DFT results

Formula & Space group & System & Method & Result \\
\hline
VTaAs2Br2 & - & sheet, +0.5% biaxial strain in its plane & PBEsol & density of states within about 0.2 eV of the Fermi level 0.703 states/eV per atom; spin polarisation near the Fermi level -35.06 %; largest spin moment on one atom 0.723 μB; energy relative to the unstrained cell 0.428 meV/atom; mean in-plane stress, positive in tension 0.500 N/m \\
MoN$_{2}$Zr & P3m1, trigonal & - & PBEsol & density of states within about 0.4 eV of the Fermi level 0.405 states/eV per atom \\